Calculated properties

With GGA-PBEsol, we obtain for tetragonal (P42/nmc) ZrO2 with La on 3.12% of the cation sites and Nb on 3.12% of the cation sites (stress-free, one quasi-random Zr30LaNbO64 cell) (remark: the same calculation in r2SCAN+rVV10 missed its lab check) an average clamped static dielectric constant of 53.1, a lowest principal clamped static permittivity ε^S of 20.7, an intermediate principal value of the clamped static dielectric tensor of 64.9 and a largest eigenvalue of the static dielectric tensor at fixed strain of 73.7.

With LDA, we obtain for HfO2:Gd (Pca2₁, 6.25% cation-site substitution, 1.56% of O sites vacant for charge balance) (0 GPa, Hf30Gd2O63 quasirandom supercell, single configuration) an average clamped static dielectric constant of 21.4, a κ along the long axis a (static, fixed strain) of 19.0, a clamped static relative permittivity along b of 23.1 and a static dielectric constant parallel to the polarization axis c at constant strain of 22.1.

Calculations on Ti-doped t-HfO2 (P42/nmc, 12.5% Ti on cation sites) (on a (001) polar-phase template at 0% epitaxial strain, in its own energetically favored orientation, one Hf28Ti4O64 quasirandom configuration) with r²SCAN (remark: the same calculation in r2SCAN+rVV10 missed its lab check; the tetragonal cell is distorted, and is tetragonal only on average) yield an average clamped static dielectric constant of 37.6, a static κ normal to the film at fixed strain, in-plane fourfold axis of 47.5, a lowest principal clamped static permittivity ε^S of 18.2, an intermediate principal value of the clamped static dielectric tensor of 44.3 and a largest eigenvalue of the static dielectric tensor at fixed strain of 50.4.

Calculations on Hf0.5Zr0.5O2:Er (Pca2₁, 6.25% cation-site substitution, 1.56% of O sites vacant for charge balance) ((111) film, biaxial strain ε = 0%, one quasi-random cation arrangement in a Hf15Zr15Er2O63 cell) with LDA (remark: not checked against measurements) yield an average clamped static dielectric constant of 22.8, a static dielectric constant normal to the film at fixed strain of 22.5, an average high-frequency dielectric constant ε_∞ of 5.25, a κ along the long axis a (static, fixed strain) of 19.9, a clamped static relative permittivity along b of 24.4 and a static dielectric constant parallel to the polarization axis c at constant strain of 24.1.

Calculations on tetragonal P42/nmc Hf0.5Zr0.5O2 with Gd substituting 12.5% of the cation sites and charge-compensating vacancies on 3.12% of the O sites (on a (111) polar-phase template at +2% epitaxial strain, in its own energetically favored orientation, one Hf14Zr14Gd4O62 quasirandom configuration) with GGA-PBEsol (remark: the same calculation in r2SCAN+rVV10 missed its lab check; the tetragonal cell is distorted, and is tetragonal only on average; linear only in small fields) yield an average clamped static dielectric constant of 43.2, an out-of-plane static permittivity at fixed strain, fourfold axis about 55° from the film normal of 28.9, a lowest principal clamped static permittivity ε^S of 27.1, an intermediate principal value of the clamped static dielectric tensor of 30.8 and a largest eigenvalue of the static dielectric tensor at fixed strain of 71.8.

Calculations on SrTiO3 (perovskite, 4 f.u. cell, 1 Ta in place of Ti, 1 N in place of O) (lowest-energy config. found, stress = 0, SG P4, pseudocubic a ≤ b ≤ c, single domain, 0 K, const. strain) with GGA-PBEsol (remark: the same calculation in r2SCAN+rVV10 missed its lab check; the cell is polar, so this may be a frozen ferroelectric's response; omits the quantum motion that keeps real SrTiO3 non-polar) yield a directionally averaged static relative permittivity ε_r of 181, an a-axis static dielectric constant of 231, a static dielectric tensor component ε_bb of 231 and a zero-frequency relative permittivity for E ∥ c of 81.5.

With r2SCAN+rVV10, we obtain for polar orthorhombic (Pca21) Hf0.5Zr0.5O2 ((001) film at 0% biaxial strain, one quasi-random Hf16Zr16O64 cell) (remark: not checked against measurements) an average clamped static dielectric constant of 22.9, a static dielectric constant normal to the film at fixed strain of 23.8, an average high-frequency dielectric constant ε_∞ of 4.90, a κ along the long axis a (static, fixed strain) of 20.0, a clamped static relative permittivity along b of 24.8 and a static dielectric constant parallel to the polarization axis c at constant strain of 23.8.

Calculations on monoclinic (P21/c) HfO2 with Al on 12.5% of the cation sites and compensating vacancies on 3.12% of the O sites, with the dopants clustered on neighbouring sites (Hf28Al4O62 periodic cell, no epitaxial constraint, relaxed lattice) with r2SCAN+rVV10 yield an average clamped static dielectric constant of 16.7, a lowest principal clamped static permittivity ε^S of 14.5, an intermediate principal value of the clamped static dielectric tensor of 16.5 and a largest eigenvalue of the static dielectric tensor at fixed strain of 19.1.

With r²SCAN, we obtain for Hf0.5Zr0.5O2 with the monoclinic P21/c structure, Zn acceptors on 3.12% of the cation sublattice, O-site vacancies (1.56%) providing charge compensation (0 GPa, Zr16Hf15ZnO63 quasirandom supercell, single configuration) an average clamped static dielectric constant of 18.7, a lowest principal clamped static permittivity ε^S of 15.7, an intermediate principal value of the clamped static dielectric tensor of 19.6 and a largest eigenvalue of the static dielectric tensor at fixed strain of 20.9.

With r2SCAN+rVV10 with PBEsol's Born charges and ε∞, we obtain for anatase TiO2 with 2 Dy for Ti and 1 O vacancy in 16 formula units (lowest arrangement found, stress-free, space group P1, the ideal anatase cell's axes a ≤ b, single domain at 0 K and fixed strain) (remark: this method missed its lab check; the anatase cell is probably only metastable; functionals disagree on whether it's polar; the cell is polar, so this may be a frozen ferroelectric's response) a directionally averaged static relative permittivity ε_r of 41.3, an a-axis static dielectric constant of 53.9, a static dielectric tensor component ε_bb of 44.1 and a zero-frequency relative permittivity for E ∥ c of 26.0.

Calculations on the tetragonal P42/nmc phase of Hf0.5Zr0.5O2 with V substituting on 12.5% of the cation sublattice, charge-balanced by vacancies on 3.12% of the cation sites (0 GPa, Zr14Hf13V4O64 quasirandom supercell, single configuration) with r2SCAN+rVV10 (remark: this method missed its lab check; the tetragonal cell is distorted, and is tetragonal only on average) yield an average clamped static dielectric constant of 29.3, a lowest principal clamped static permittivity ε^S of 21.1, an intermediate principal value of the clamped static dielectric tensor of 30.6 and a largest eigenvalue of the static dielectric tensor at fixed strain of 36.3.

With GGA-PBEsol, we obtain for HfO2 with the monoclinic P21/c structure, Gd acceptors on 6.25% of the cation sublattice, O-site vacancies (1.56%) providing charge compensation (on a (001) polar-phase template at -2% epitaxial strain, in its own energetically favored orientation, one Hf30Gd2O63 quasirandom configuration) (remark: not checked against measurements) an average clamped static dielectric constant of 17.2, a zero-frequency out-of-plane permittivity, strain-clamped, with the long axis along the film normal and an in-plane twofold axis of 15.1, an average high-frequency dielectric constant ε_∞ of 4.93, a lowest principal clamped static permittivity ε^S of 14.7, an intermediate principal value of the clamped static dielectric tensor of 18.0 and a largest eigenvalue of the static dielectric tensor at fixed strain of 18.9.

With GGA-PBEsol, we obtain for perovskite-phase SrTiO3 with Hf occupying 1 of the Ti sites in 4 formula units (coherent epitaxial (001) film on SrVO3, P4 symmetry, pseudocubic a ≤ b, single-domain state at 0 K and constant strain) (remark: the same calculation in r2SCAN+rVV10 missed its lab check; for one orientation of the dopants; the cell is polar, so this may be a frozen ferroelectric's response; omits the quantum motion that keeps real SrTiO3 non-polar) a directionally averaged static relative permittivity ε_r of 57.6, a through-thickness static relative permittivity of 41.7, an a-axis static dielectric constant of 65.6, a static dielectric tensor component ε_bb of 65.6 and a zero-frequency relative permittivity for E ∥ c of 41.7.

With r²SCAN, we obtain for monoclinic (P21/c) ZrO2 with Ge on 3.12% of the cation sites and uncompensated vacancies on 3.12% of the O sites (stress-free, one quasi-random Zr31GeO62 cell) (remark: not checked against measurements) an average clamped static dielectric constant of 19.9, an average high-frequency dielectric constant ε_∞ of 5.07, a lowest principal clamped static permittivity ε^S of 16.8, an intermediate principal value of the clamped static dielectric tensor of 20.6 and a largest eigenvalue of the static dielectric tensor at fixed strain of 22.5.

Calculations on tetragonal P42/nmc ZrO2 with Sc substituting 12.5% of the cation sites and charge-compensating vacancies on 3.12% of the O sites (0 GPa, Zr28Sc4O62 quasirandom supercell, single configuration) with LDA (remark: the same calculation in r2SCAN+rVV10 missed its lab check) yield an average clamped static dielectric constant of 35.0, a lowest principal clamped static permittivity ε^S of 23.1, an intermediate principal value of the clamped static dielectric tensor of 40.2 and a largest eigenvalue of the static dielectric tensor at fixed strain of 41.7.

Calculations on tetragonal P42/nmc ZrO2 with Nd substituting 12.5% of the cation sites and charge-compensating vacancies on 3.12% of the O sites (0 GPa, Zr28Nd4O62 quasirandom supercell, single configuration) with GGA-PBEsol (remark: the same calculation in r2SCAN+rVV10 missed its lab check) yield an average clamped static dielectric constant of 36.6, a lowest principal clamped static permittivity ε^S of 27.2, an intermediate principal value of the clamped static dielectric tensor of 36.2 and a largest eigenvalue of the static dielectric tensor at fixed strain of 46.4.

With LDA, we obtain for TiO2:S (rutile, 1 S_O in 8 f.u.) (stress-free, space group Cm, the ideal rutile cell's axes a ≤ b, single domain at 0 K and fixed strain) (remark: the same calculation in r2SCAN+rVV10 missed its lab check; the cell is polar, so this may be a frozen ferroelectric's response; undoped rutile TiO2 comes out much too soft) a directionally averaged static relative permittivity ε_r of 87.8, an a-axis static dielectric constant of 66.4, a static dielectric tensor component ε_bb of 68.8 and a zero-frequency relative permittivity for E ∥ c of 128.

Calculations on polar Pca2₁ orthorhombic HfO2 ((011) growth plane, -2% biaxial strain) with LDA (remark: not checked against measurements) yield an average clamped static dielectric constant of 20.2, a static dielectric constant normal to the film at fixed strain of 21.8, an average high-frequency dielectric constant ε_∞ of 5.17, a κ along the long axis a (static, fixed strain) of 17.8, a clamped static relative permittivity along b of 22.7 and a static dielectric constant parallel to the polarization axis c at constant strain of 20.2.

Calculations on tetragonal (P42/nmc) ZrO2 with Al on 6.25% of the cation sites and compensating vacancies on 1.56% of the O sites (clamped to the polar phase's (001) plane at -1% biaxial strain, in its own lowest orientation, one quasi-random Zr30Al2O63 cell) with r2SCAN+rVV10 (remark: this method missed its lab check) yield an average clamped static dielectric constant of 37.3, a static κ normal to the film at fixed strain, in-plane fourfold axis of 47.8, a lowest principal clamped static permittivity ε^S of 18.9, an intermediate principal value of the clamped static dielectric tensor of 44.7 and a largest eigenvalue of the static dielectric tensor at fixed strain of 48.2.

With GGA-PBEsol, we obtain for tetragonal P42/nmc Hf0.5Zr0.5O2 with Ba substituting 3.12% of the cation sites and charge-compensating vacancies on 1.56% of the O sites (on a (001) polar-phase template at +3% epitaxial strain, in its own energetically favored orientation, one Zr16Hf15BaO63 quasirandom configuration) (remark: the same calculation in r2SCAN+rVV10 missed its lab check; the tetragonal cell is distorted, and is tetragonal only on average; linear only in small fields) an average clamped static dielectric constant of 31.6, a static κ normal to the film at fixed strain, in-plane fourfold axis of 35.7, a lowest principal clamped static permittivity ε^S of 23.3, an intermediate principal value of the clamped static dielectric tensor of 33.6 and a largest eigenvalue of the static dielectric tensor at fixed strain of 38.0.

Calculations on r-TiO2 (rutile phase) ((110) film strained 25% of the way to the lattice of RuO2, space group Cmm2, the ideal rutile cell's axes a ≤ b, single domain at 0 K and fixed strain) with GGA-PBEsol (remark: the same calculation in r2SCAN+rVV10 missed its lab check; functionals disagree on whether it's polar; the cell is polar, so this may be a frozen ferroelectric's response; its symmetry isn't settled; undoped rutile TiO2 comes out much too soft) yield a directionally averaged static relative permittivity ε_r of 394, a through-thickness static relative permittivity of 399, an a-axis static dielectric constant of 326, a static dielectric tensor component ε_bb of 326 and a zero-frequency relative permittivity for E ∥ c of 530.

Calculations on Hf0.5Zr0.5O2:Ga (Pca2₁, 6.25% cation-site substitution, 1.56% of O sites vacant for charge balance) ((001) film, biaxial strain ε = +1%, one quasi-random cation arrangement in a Hf15Zr15Ga2O63 cell) with r2SCAN+rVV10 (remark: not checked against measurements) yield an average clamped static dielectric constant of 25.4, a static dielectric constant normal to the film at fixed strain of 28.5, an average high-frequency dielectric constant ε_∞ of 4.82, a κ along the long axis a (static, fixed strain) of 20.6, a clamped static relative permittivity along b of 27.1 and a static dielectric constant parallel to the polarization axis c at constant strain of 28.5.

Calculations on SrTiO3 (perovskite, 8 f.u.) with 1 Zn-for-Ti and 2 Ta-for-Ti substitutions (lowest-energy config. found, stress = 0, SG P1, pseudocubic a ≤ b ≤ c, single domain, 0 K, const. strain) with LDA (remark: the same calculation in r2SCAN+rVV10 missed its lab check; a very soft mode makes the permittivity uncertain along one axis; the cell is polar, so this may be a frozen ferroelectric's response; its symmetry isn't settled; omits the quantum motion that keeps real SrTiO3 non-polar) yield a directionally averaged static relative permittivity ε_r of 121, an a-axis static dielectric constant of 144, a static dielectric tensor component ε_bb of 135 and a zero-frequency relative permittivity for E ∥ c of 84.1.

Calculations on ZrO2 (polar orthorhombic, No. 29) doped with Mg and Ta on 3.12% and 6.25% of the cation sites respectively (0 GPa, Zr29Ta2MgO64 quasirandom supercell, single configuration) with HSE yield an average clamped static dielectric constant of 25.1, a κ along the long axis a (static, fixed strain) of 21.1, a clamped static relative permittivity along b of 27.3 and a static dielectric constant parallel to the polarization axis c at constant strain of 26.9.